DFT results

Crystal & Space group & System & Functional & Remark & Result & experiment \\
\hline
Na2Zn2CSe & P4mm & - & PET-OMat-S (machine-learned potential) & without LO-TO splitting & maximum zone-center phonon frequency (no LO-TO splitting) 452 cm^-1 & - \\
GaSb & - & -3% (111) biaxial strain & mBJ & - & calculated band gap 0.66 eV & unstrained GaSb (F-43m): band gap 0.67 eV (298 K) \\
HfFe6Ge6 & P6/mmm & - & DFT-LDA & - & magnetic moment 0.62 μB per atom & - \\
SnSi5Ge6 & Pmm2, No. 25 & +1.5% [010] uniaxial strain & DFT-LDA & - & average volume per atom 21.7 Å³ per atom & - \\
ordered Na0.5Li0.5MgF3 & Amm2, No. 38 & -2% (100) biaxial strain & r²SCAN & - & calculated band gap 8.44 eV & - \\
TaNbO5 & I4mm, No. 107 & pressure: 8 GPa & GGA-PBEsol & doubtful & harmonic average of the effective mass of holes over crystal directions 1.456 m0 & - \\
BaCo3Ru4O12 & Im-3, No. 204 & - & PBE+U & - & magnetic moment 0.05 μB per atom & - \\
Sn2Ti2SSe7 & P3m1 & - & rev-vdW-DF2 & - & average volume per atom 23.8 Å³ per atom & - \\
PtPdSe4 & P2_1/c, No. 14 & - & GGA-PBEsol & - & shortest Pd–neighbor distance in the first coordination shell 2.435 Å; longest Pd–X distance (X = first-shell neighbor) 2.448 Å & - \\
ordered Sn0.125Ge0.875Se & Cm, No. 8 & - & rev-vdW-DF2 & - & harmonic average of the effective mass of holes over crystal directions 0.366 m0 & - \\
AuCuSn2 & P3m1, No. 156 & - & optB88-vdW & - & electronic DOS in a window of about ±0.4 eV centered on the Fermi energy 0.350 states/eV per atom & - \\
RbAgO & I4/mmm, No. 139 & (100) plane strained biaxially by -1.5%, remaining dimensions unchanged & r²SCAN & - & average electron effective mass 0.55 m0 & - \\
ZrSiC2 & P6_3mc, No. 186 & - & PET-OMAD-S (machine-learned potential) & - & single-crystal elastic constant C44 23.71 GPa; Poisson's ratio ν_H in the Hill approximation 0.352; speed of sound (longitudinal, polycrystalline) 7.166 km s⁻¹; speed of sound (shear waves, polycrystal) 3.422 km s⁻¹; Debye temperature from elastic constants 484.5 K & - \\
AlB5N6 & Amm2, No. 38 & - & GFN1-xTB (tight binding) & doubtful: it relaxed to a cell whose proportions differ from the given one's by over 8% & average electron effective mass 1.12 m0 & - \\
CuPt-ordered In0.5Ga0.5P & - & - & GFN1-xTB (tight binding) & - & average volume per atom 24.1 Å³ per atom & - \\
Co2Cu & I4/mmm, No. 139 & - & MACE-MPA-0 (machine-learned potential) & - & VRH shear modulus G 80.90 GPa; Young's modulus (Voigt–Reuss–Hill average) 209.0 GPa; single-crystal elastic constant C11 291.3 GPa; single-crystal elastic constant C12 79.35 GPa; single-crystal elastic constant C13 134.0 GPa; single-crystal elastic constant C33 227.4 GPa & - \\